{"formula": "FeNiLi₂", "sg": "P4mm", "xc": "PBEsol", "energy of formation [eV/atom]": 0.14}